First-principles data

Formula; Space group; Case; Theory; Remark; Change in the rigid work of separation per S atom (from the pure crystal's) [eV]; Peak traction (in rigid separation) [GPa]; Relative change in the peak traction (from the pure crystal's) [%]
Rh; Fm-3m, #225; cleavage along a (111) plane doped with S at Rh sites, 4.0 S per nm² or 1 per 4 primitive cells of the plane, neutral cell, cut between atomic planes 2.19 Å apart; r2SCAN meta-GGA; "not checked against measurements; r2SCAN probably overstates the clean faces' magnetism"; -1.62; 26.6; -23.0